wurtzite aluminum nitride (P6₃mc, No. 186), neutral nitrogen-site vacancy (V_N), 36-atom cell; DFT (r2SCAN); total spin moment ms of the cell 0.999 Bohr magnetons; maximum spin magnetic moment on a single atom 0.052 Bohr magnetons
BiSbS₃, neutral antimony on the sulfur site (Sb_S) (next to 1 Bi and 2 Sb) in a sheet, 20-atom cell; DFT (PBE); total spin moment ms of the cell 0.975 Bohr magnetons; maximum spin magnetic moment on a single atom 0.106 Bohr magnetons
rutile-type zinc fluoride, silver atom occupying a zinc lattice site (Ag_Zn), under +1.6% of biaxial strain in the (001) plane, 25% Ag; DFT-LDA; total spin moment ms of the cell 1 Bohr magnetons; maximum spin magnetic moment on a single atom 0.551 Bohr magnetons
ordered Ge₁.₅Si₁.₅N₄ (R3, No. 146), neutral germanium-site vacancy (V_Ge), 28-atom cell; DFT (PBE); total spin moment ms of the cell 4 Bohr magnetons; maximum spin magnetic moment on a single atom 0.731 Bohr magnetons
rutile nickel(II) fluoride, neutral oxygen interstitial (Oᵢ), 24-atom cell; SCAN; total spin moment ms of the cell 0.000 Bohr magnetons; maximum spin magnetic moment on a single atom 1.750 Bohr magnetons
potassium lanthanum titanium oxide (KLaTi₂O₆) (P4/mmm, No. 123), neutral lanthanum-site vacancy (V_La), 40-atom cell; DFT (PBE) (remark: doubtful: the moment doesn't fit the electron count, so bands are partly filled on this k-mesh); total spin moment ms of the cell 1.37 Bohr magnetons; maximum spin magnetic moment on a single atom 0.087 Bohr magnetons
tantalum niobium oxide (TaNbO₅) (Pmm2, No. 25), nitrogen atom occupying an oxygen lattice site (N_O) (site 3 of 6), 2.5% N; DFT (PBEsol); total spin moment ms of the cell 1.002 Bohr magnetons; maximum spin magnetic moment on a single atom 0.499 Bohr magnetons
In3GaTeSe3 (P3m1), As substituting for Se (site 3 of 3), 16.7% As; PBE+D3(BJ) (remark: doubtful); total spin moment ms of the cell 0.156 Bohr magnetons; maximum spin magnetic moment on a single atom 0.037 Bohr magnetons
Al6PAs3Sb2 (Pmm2), neutral Al vacancy (site 1 of 6), 24-atom cell; DFT-LDA (remark: doubtful); total spin moment ms of the cell 0.213 Bohr magnetons; maximum spin magnetic moment on a single atom 0.022 Bohr magnetons
In4TeSeS2 (P3m1), Sb substituting for Te, under -1.5% of biaxial strain in the (0001) plane (on the ordered crystal's own axes), 1 in 4; PBE+D4 (remark: doubtful: the moment doesn't fit the electron count, so bands are partly filled on this k-mesh); total spin moment ms of the cell 0.560 Bohr magnetons; maximum spin magnetic moment on a single atom 0.268 Bohr magnetons
ordered SnS₀.₅Se₁.₅ (P3m1, No. 156), nitrogen atom occupying a sulfur lattice site (N_S), 1 in 4; PBEsol+D3(BJ) (remark: doubtful); total spin moment ms of the cell 0.222 Bohr magnetons; maximum spin magnetic moment on a single atom 0.229 Bohr magnetons
Al₃B₅N₈ (Cm, No. 8), sulfur atom occupying a nitrogen lattice site (S_N) (site 4 of 6), 1 in 16; DFT (PBEsol); total spin moment ms of the cell 1 Bohr magnetons; maximum spin magnetic moment on a single atom 0.111 Bohr magnetons
In3GaSe4 (P3m1), neutral Ga vacancy, 32-atom cell; DFT-LDA (remark: doubtful: the moment doesn't fit the electron count, so bands are partly filled on this k-mesh); total spin moment ms of the cell 0.550 Bohr magnetons; maximum spin magnetic moment on a single atom 0.071 Bohr magnetons
GaAl3P4 (P1), neutral Ga-on-P antisite (site 2 of 4), 32-atom cell; DFT-LDA (remark: doubtful: the moment doesn't fit the electron count, so bands are partly filled on this k-mesh); total spin moment ms of the cell 1.843 Bohr magnetons; maximum spin magnetic moment on a single atom 0.237 Bohr magnetons
inverse spinel Cd2SnO4 (Imma), neutral Cd vacancy (6-fold site), 28-atom cell; DFT (PBEsol) (remark: doubtful: the moment doesn't fit the electron count, so bands are partly filled on this k-mesh); total spin moment ms of the cell 1.449 Bohr magnetons; maximum spin magnetic moment on a single atom 0.131 Bohr magnetons
ZnCr2O4 (I41/amd), neutral Li interstitial, 28-atom cell; DFT (PBE) (remark: doubtful); total spin moment ms of the cell 0.034 Bohr magnetons; maximum spin magnetic moment on a single atom 2.430 Bohr magnetons
Mg3Zn5Te8 (Pmm2), Ag substituting for Zn (site 3 of 3), 1 in 10; DFT (PBEsol) (remark: doubtful); total spin moment ms of the cell 0.321 Bohr magnetons; maximum spin magnetic moment on a single atom 0.037 Bohr magnetons
scandium aluminate (R3, No. 146), manganese atom occupying a scandium lattice site (Mn_Sc) (site 2 of 2), 1 in 8; DFT (PBEsol); total spin moment ms of the cell 4 Bohr magnetons; maximum spin magnetic moment on a single atom 3.097 Bohr magnetons
cubic indium arsenide (F4̄3m, No. 216), neutral arsenic-site vacancy (V_As), 32-atom cell; DFT (PBE) (remark: doubtful); total spin moment ms of the cell 0.000 Bohr magnetons; maximum spin magnetic moment on a single atom 0.000 Bohr magnetons
GaB2Al3N6 (P31m), Hg substituting for B, 25% Hg; revPBE+D3; total spin moment ms of the cell 1 Bohr magnetons; maximum spin magnetic moment on a single atom 0.090 Bohr magnetons
strontium gallium tin hydride (SrGaSnH) (P3m1, No. 156), bismuth atom occupying a tin lattice site (Bi_Sn), 1 in 9; DFT (PBEsol) (remark: doubtful); total spin moment ms of the cell 0.002 Bohr magnetons; maximum spin magnetic moment on a single atom 0.000 Bohr magnetons
Hf₂Sn₆PS₁₅ (Cm, No. 8), far pair; r2SCAN+D3(BJ); total spin moment ms of the cell 2 Bohr magnetons; maximum spin magnetic moment on a single atom 0.465 Bohr magnetons
gallium aluminum nitride (GaAl₂N₃) (Cmc2₁, No. 36), carbon atom occupying a nitrogen lattice site (C_N) (next to 2 Al and 2 Ga), 1 in 18; SCAN; total spin moment ms of the cell 1 Bohr magnetons; maximum spin magnetic moment on a single atom 0.323 Bohr magnetons
niobium vanadium oxide (NbVO₅) (Cm, No. 8), neutral oxygen-site vacancy (v_O) (next to 1 Nb and 2 V), 28-atom cell; DFT (PBEsol); total spin moment ms of the cell 2 Bohr magnetons; maximum spin magnetic moment on a single atom 0.553 Bohr magnetons